First-principles data

Ge4Se3S [P-1], Ta on Ge's site, site 2i at 0.24 0.62 0.62 by HSE06 → (0/-) defect level above the top of the valence band 1.10 eV, (0/-) defect level below the bottom of the conduction band 0.36 eV, (-/2-) defect level above the top of the valence band 1.39 eV, (-/2-) defect level below the bottom of the conduction band 0.07 eV
cadmium beryllium telluride Cd3BeTe4 [P-43m], Li(Cd) center, growth conditions giving the lowest defect formation energy by r2SCAN+rVV10 with HSE06 band edges → formation energy at the VBM for charge state +1 1.40 eV, formation energy at the VBM for charge state 0 0.85 eV, formation energy at the VBM for charge state -1 0.98 eV
ZnTe (zinc telluride), (Vac(Zn)–H(i)) defect complex by HSE06 → net magnetic moment of the defect with charge 0 1 μ_B, net magnetic moment of the defect with charge -1 0 μ_B
Ge2As2Te5 [P-3m1], Vac(As) center, growth conditions giving the lowest defect formation energy by r2SCAN+rVV10 with HSE06 band edges → formation energy at the VBM for charge state +1 0.40 eV, formation energy at the VBM for charge state 0 0.00 eV, formation energy at the VBM for charge state -1 0.00 eV, formation energy at the VBM for charge state -2 0.01 eV, formation energy at the VBM for charge state -3 0.01 eV
Y0.5Mg0.5B2 [P6/mmm], randomly mixed alloy by r2SCAN → E_form -0.38 eV per atom
BaGa2Se4 [Cccm], V on Ga's site, in the growth that favours it most by r2SCAN+rVV10 with HSE06 band edges → formation energy with the Fermi level at midgap 0.58 eV
RhPO4 (rhodium phosphate) [Imma], Vac(P)^0 center, 8g (0.25, 0.58, 0.25), phosphorus-rich growth by r2SCAN → E_f 9.64 eV
copper scandium sulfide CuScS2 [P3m1], N(S) center, position 1a, x/a = 0, y/b = 0, z/c = 0.62 by HSE06 → (0/-) defect level above the top of the valence band 0.03 eV, (0/-) defect level below the bottom of the conduction band 1.86 eV